Simulation summary

| Crystal | Symmetry | Method | Result |
|---|---|---|---|
| Sr3AcV2O8 | C2, no. 5 | r²SCAN+U | formation energy relative to the convex hull 0.0 meV per atom; ρ 6.26 g/cm3; spin-orbit-corrected formation energy per atom -3.121 eV per atom |
| BaCaGa2 | Pnma, no. 62 | r²SCAN | plasma energy 1.20 eV; rms electron group velocity at E_F 2.47 ×10⁵ m/s; figure of merit ρ_0λ 93.8 ×10⁻¹⁶ Ω m²; minimum plasma frequency 1.02 eV; ω_p,max 1.27 eV; resistivity × MFP along the best axis 81.2 ×10⁻¹⁶ Ω m² |
| K2CrO3(SO4) | P21/c | r²SCAN shifted to the HSE06 gap | refractive index extrapolated to infinite wavelength 1.72; electronic dielectric constant 2.98; n at 589 nm 1.77; Δn (long-wavelength limit) 0.062; birefringence (λ = 589 nm) 0.065; Abbe's number 24 |
| IrGaAl4 | I41/amd, no. 141 | r²SCAN | L* value 69; a* 6; CIELAB b* (+ yellow, − blue) -9; CIE 1976 a,b chroma 11 |
| La6N3SeS2 | C2/m | r²SCAN | bulk resistivity times mean free path along the axis where the product is largest 25.9 ×10⁻¹⁶ Ω m² |
| YFeAl5 | P4/mmm, no. 123 | r²SCAN | magnetic moment 0.00 μB per atom |
| PdIrSe6 | P-1, no. 2 | r²SCAN+rVV10 | avg. Bader charge (Pd) 0.18 e; avg. Bader charge (Ir) 0.25 e; avg. Bader charge (Se) -0.07 e |
| RuIrGaAl | Pmmm | r²SCAN | L* value 67; a* -3; CIELAB b* (+ yellow, − blue) -4; CIE 1976 a,b chroma 6 |